Calculated properties

DFT (PBEsol) predicts that Te substituting for Ti in TiS2 (I41/amd) (1 in 8) has a lattice constant c of 9.726 Å, a mean distance from the doped site to its 6 nearest neighbours of 2.572 Å and a change in volume per atom of 4.740 %.

r2SCAN+SOC predicts that Ga2Cd3La2 (C2/m) has a density of states within about 0.4 eV of the Fermi level of 0.571 states/eV per atom.

BEEF-vdW predicts that the (110) face of CuPdHf (I4mm) (11.9 Å film) (remark: doubtful: it includes the strain energy of another functional's geometry) has a surface energy of 1.6 J/m2.

revPBE0 predicts that half-Heusler GaLiSi has a computed widest gap near the Fermi level of 1.222 eV and a computed gap between filled and empty levels of 1.222 eV.

r2SCAN+SOC gives a substitutional Ag impurity at the Au site (next to 8 Au and 4 Mo) in Au2NiMo (P4mm) (1 in 16) (remark: doubtful: the cells may differ in a second way, such as a distortion that only some of them made, so their differences needn't come from the stated change) a density of states within about 0.4 eV of the Fermi level of 0.622 states/eV per atom.

r2SCAN meta-GGA predicts that a neutral Cr vacancy in Ag2Cr3TaS8 (R-3m) (28-atom cell) (remark: doubtful: the moment doesn't fit the electron count, so bands are partly filled on this k-mesh) has a net spin moment of the cell of 12.17 μB and a largest spin moment on one atom of 2.910 μB.

HSE06 hybrid DFT gives a substitutional Sc impurity at the Zr site (6-fold site) in FeZr10Sb5 (C2) (1 in 20) (remark: doubtful: the cells may be in different spin or electronic states, so their differences needn't come from the stated change) a spin polarisation near the Fermi level of -7.91 % and a net spin moment of the cell of 5.304 μB.

HSE12 gives HfMnSb2 (P-3m1) a computed band gap of 0.0 eV.

DFT-LDA gives substitutional O (7-fold site) in α-boron (R-3m) (1 in 48) (remark: doubtful: the moment doesn't fit the electron count, so bands are partly filled on this k-mesh) a net spin moment of the cell of 0.851 μB and a largest spin moment on one atom of 0.144 μB.

vdW-DF2 predicts that Al5AuPtSr (Imm2) has a density of states within about 0.2 eV of the Fermi level of 0.257 states/eV per atom.

DFT (PBEsol) gives the (010) surface of Y6GeTe3Se2 (C2/m) (18.6 Å film) a work function of 2.9 eV.

r2SCAN meta-GGA predicts that a substitutional Pt impurity at the Mo site in MoLa2O6 (I4_1/acd) (1 in 4) has a net spin moment of the cell of 2 μB and a largest spin moment on one atom of 0.569 μB.

DFT (PBEsol) predicts that a substitutional Cu impurity at the Zn site (site 2 of 3) in Zn5Mg2Te7 (Imm2) (1 in 10) has a substitution energy of 1.2 eV.

HSE06 hybrid DFT gives Al2RuMo5 (P-4m2) a density of states within about 0.4 eV of the Fermi level of 0.439 states/eV per atom.

AM05 gives ordered SrNi2Mg1.5Zn1.5 (Cmmm) (remark: doubtful: it includes the strain energy of another functional's geometry) a formation energy of -0.1 eV/atom.

r2SCAN meta-GGA predicts that a substitutional Sb impurity at the Al site in double perovskite strontium aluminum tantalate (Fm-3m) (1 in 4) has a lattice constant a of 7.907 Å, a mean distance from the doped site to its 6 nearest neighbours of 2.143 Å and a change in volume per atom of 4.386 %.

HSE06 hybrid DFT predicts that a neutral P-site vacancy (site 2 of 2) in In8N3P2As3 (Pm) (32-atom cell, from the pure elements) (remark: doubtful: it includes the strain energy of another functional's geometry) has a formation energy of 1.3 eV.

DFT (PBEsol) predicts that Lu substituting for La in La2Zr2O7 (Fd-3m) (1 in 8) has a substitution energy of 0.4 eV.

r2SCAN meta-GGA gives a substitutional C impurity at the O site (next to 2 Mo and 1 Ni) in wolframite-type nickel molybdate (1 in 32) (remark: not the ground state; doubtful: a label or description may not fit the structure that was computed) a mean distance from the doped site to its 3 nearest neighbours of 1.825 Å.

HSE06 hybrid DFT gives ordered Mg0.5Cd0.25Hg0.25Se (Cm) a volume of 28 Å³/atom.

DFT (PBEsol) gives a substitutional Zr impurity at the Sc site in AlNb2Sc (P4/mmm) (1 in 8) a density of states within about 0.4 eV of the Fermi level of 0.872 states/eV per atom.

DFT (PBEsol) gives neutral antisite Nb on the Al sublattice (next to 2 Al, 4 Cu, 3 Nb and 3 Ta) in ordered Ta0.5Nb0.5CuAl (Amm2) (36-atom cell) (remark: doubtful: the average over energy may be far from the value at the Fermi level itself, and can even change the other way) a density of states within about 0.4 eV of the Fermi level of 0.669 states/eV per atom.

r2SCAN meta-GGA predicts that a neutral Ga vacancy in Mg6CuGa2 (P-62m) (27-atom cell, from the pure elements) (remark: doubtful) has a formation energy of 0.9 eV.

DFT-LDA gives Ir2MoTi3 (Cmmm) a density of states within about 0.2 eV of the Fermi level of 0.453 states/eV per atom.